Computed values

Ti₂TaC₃ [No. 164] was studied in r2SCAN, where its net magnetization equals 0.00 μ_B/atom.
TlBa₁₆Cu₁₅O₂₄ [No. 8] was studied in r2SCANh, where its net magnetization equals 0.00 μ_B/atom.
Y3Zr(PO4)4 [P1] was studied in r2SCAN (remark: the magnetic order is undecided), where its net magnetization equals 0.04 μ_B/atom.
TaV₂W₂Si₁₀ [No. 5] was studied in r2SCAN, where its net magnetization equals 0.00 μ_B/atom.
fcc Mg was studied in r2SCAN+rVV10, where its net magnetization equals 0.00 μ_B/atom.
PbB₄O₇ [No. 31] was studied in HSE06, where its net magnetization equals 0.00 μ_B/atom.
Within r2SCAN, Ti₃Si₂ [No. 127] is found to have a net magnetization of 0.00 μ_B/atom.
Within r2SCAN, SmNi₄Si [No. 65] (remark: 4f moments left out) is found to have a net magnetization of 0.00 μ_B/atom.
Within r2SCAN+rVV10, AgMgGaTe₃ [No. 8] is found to have a net magnetization of 0.00 μ_B/atom.
Within r2SCAN, NbNiOs [No. 194] is found to have a net magnetization of 0.00 μ_B/atom.
Within r2SCAN, Zr₆P₂N [No. 12] is found to have a net magnetization of 0.00 μ_B/atom.
Y₂Te₃ [No. 70] was studied in r2SCAN, where its net magnetization equals 0.00 μ_B/atom.
Within r2SCAN, Nb₃B₂ [No. 127] is found to have a net magnetization of 0.00 μ_B/atom.
Within r2SCAN, Sc₄Co₃Ru [No. 123] is found to have a net magnetization of 0.00 μ_B/atom.
Within vdW-DF3-opt2, 1T-HfS₂ [No. 164] is found to have a net magnetization of 0.00 μ_B/atom.
Sr₇Zr(BO₃)₆ [No. 148] was studied in r2SCAN, where its net magnetization equals 0.00 μ_B/atom.